DFT results

According to DFT-r2SCAN, an excess Sn atom in non-crystalline Ru₇₂B₂₈ (relaxed from the largest voids, mean over sites) (remark: not checked against measurements; a learned potential made the glass; other atoms move most in some hops) has a solution energy at the easiest hop's saddle against bulk Sn of 3.04 eV.
According to PBEsol on r²SCAN geometries, an excess Cu atom in non-crystalline TiN (relaxed from the largest voids, mean over sites) (remark: the same calculation in r2SCAN missed its lab check; a learned potential made the glass; an estimate, as the glass settled further at some sites; single hops understate the barrier to diffusion) has a solution energy at the easiest hop's saddle against bulk Cu of 2.28 eV.
According to RPBE on r²SCAN geometries, an excess Zn atom in non-crystalline Ru₄₆W₂₈N₂₆ (relaxed from the largest voids, mean over sites) (remark: the same calculation in r2SCAN missed its lab check; a learned potential made the glass; the glass settled further at some sites; an estimate, as the glass settled further at some sites; single hops understate the barrier to diffusion) has a solution energy at the easiest hop's saddle against bulk Zn of 1.54 eV.
According to PBEsol on r²SCAN geometries, an excess Hf atom in non-crystalline Zr₄₁Si₁₁N₄₈ (relaxed from the largest voids, mean over sites) (remark: the same calculation in r2SCAN missed its lab check; a learned potential made the glass; an estimate, as the glass settled further at some sites; single hops understate the barrier to diffusion) has a solution energy at the easiest hop's saddle against bulk Hf of 0.41 eV.
According to DFT-r2SCAN, an excess Ta atom in non-crystalline Ta₄₀W₃₅Si₂₅ (relaxed from the largest voids, mean over sites) (remark: this method missed its lab check; a learned potential made the glass; other atoms move most in some hops; some hops don't start from their lowest state; the glass settled further at some sites; an estimate, as the glass settled further at some sites; single hops understate the barrier to diffusion) has a solution energy at the easiest hop's saddle against bulk Ta of 2.79 eV.
According to PBEsol on r²SCAN geometries, an excess Ru atom in non-crystalline Ta₄N₅ (relaxed from the largest voids, mean over sites) (remark: the same calculation in r2SCAN missed its lab check; a learned potential made the glass; an estimate, as the glass settled further at some sites; the glass settled further at some sites; single hops understate the barrier to diffusion) has a solution energy at the easiest hop's saddle against bulk Ru of 1.86 eV.
According to RPBE on r²SCAN geometries, an extra Nb atom in amorphous Cu50Zr50 (relaxed from the largest voids, mean over sites) (remark: not checked against measurements; a learned potential made the glass; other atoms move most in some hops) has a solution energy at the easiest hop's saddle against bulk Nb of 1.67 eV.
According to DFT-r2SCAN, an excess Rh atom in non-crystalline W₃₉Si₂₃N₃₈ (relaxed from the largest voids, mean over sites) (remark: this method missed its lab check; a learned potential made the glass; an estimate, as the glass settled further at some sites; the glass settled further at some sites; single hops understate the barrier to diffusion) has a solution energy at the easiest hop's saddle against bulk Rh of 1.39 eV.